DFT results

Crystal & Symmetry & Functional & Result & experiment \\
\hline
Ba$_{2}$PdGa & R3m & r²SCAN & average interband ε$_{2}$ from 800 to 2500 nm 29.1; average C$_{abs}$/V of a small sphere in water (λ = 700–1350 nm) 6.7 μm² per μm³; average C$_{abs}$/V of a small sphere in water (λ = 400–700 nm) 41.2 μm² per μm³ & - \\
AlGe$_{2}$Bi & Cc & r²SCAN+rVV10 & incompressibility 56 GPa & - \\
CuMg$_{2}$InS$_{4}$ & I$\bar{4}$2m & HSEsol & mean atomic volume 21.6 Å³ per atom & - \\
Sb4S3 & Pnma & r²SCAN+D3 & IR intensity of the strongest mode 249 km/mol per formula unit; summed intensity of all IR-active modes per unit volume 5.29 km/mol per Å³; IR intensity ratio I$_{max}$/ΣI 22 %; frequency of the highest optical mode at q = 0 neglecting LO–TO splitting 345 cm^-1 & - \\
Ga$_{4}$GeSb$_{2}$Te & I$\bar{4}$ & G₀W₀@r²SCAN (with r²SCAN's spin-orbit coupling added) & calculated lowest direct energy gap at the G0W0 level including spin–orbit interaction 0.68 eV; calculated difference between the direct and fundamental band gaps (G0W0+SOC) 0.00 eV & - \\
Ga4SnSb2Se & I-42m & HSE & calculated smallest direct gap 0.66 eV & - \\
CoPt3Bi8 & P2/m & r²SCAN & r2SCAN electron-phonon resistivity at 300 K in the lowest-resistivity direction 16.35 μΩ cm & - \\
ZrMn2 & P63/mmc & r²SCAN+DMFT at 600 K with a fixed double counting & resistivity change with the assumed scattering rate scaled by 0.1 10 %; electronic contribution to the thermal conductivity of the paramagnetic phase at 600 K (DMFT) 10.3 W/mK & - \\
AgZn$_{2}$InSe$_{4}$ & I$\bar{4}$2m & HSE & calculated smallest direct gap 1.49 eV & - \\
I-Cu$_{2}$WS$_{4}$ & - & an optimally tuned hybrid (PBE-based) & tuned short-range exact-exchange mixing parameter 21.5 %; Wannier spread Ω of the orbital used for tuning 2.38 Å² & - \\
B-Ta2O5 & C2/c & r²SCAN+rVV10 & E$_{f}$ -3.13 eV atom⁻¹ & Ta2O5 (β, orthorhombic): formation enthalpy -2047.3 kJ/mol, or -3.0313 eV/atom \\
Ta$_{3}$Al$_{2}$C & P4$_{1}$32 & r²SCAN & incompressibility 219 GPa & - \\